{"formula": "germanium dangling bond with two Ge neighbors and one O neighbor, near the interface between Ge(001) and Al2O3", "case": "0.3 Å into the Ge from interface 2, the lower (001) face of Ge against Al2O3, total charge 0, reaction: Ge-H + H2O → Ge-OH + H2", "xc": "r2SCAN+rVV10", "remark": "one path at one site in one model; not checked against measurements", "initial-state energy E_IS referenced to the isolated neutral passivated dangling bond and H2O(g) [eV]": -0.05, "transition-state energy relative to the isolated neutral passivated site and gas-phase H2O [eV]": 1.62, "product-state energy referenced to the isolated neutral passivated defect and gaseous H2O [eV]": 0.89}
{"formula": "near-interface Ge dangling bond with two O and one Ge back-bonds at GeO2 on Ge(001) (model 2)", "case": "1.1 Å into the amorphous GeO2 from interface 1, total charge 0, reaction: Ge-H + H2O → Ge-OH + H2", "xc": "hybrid DFT (HSE06)", "remark": "one path at one site in one model; an end point may not be fully relaxed; not checked against measurements", "initial-state energy E_IS referenced to the isolated neutral passivated dangling bond and H2O(g) [eV]": 0.09}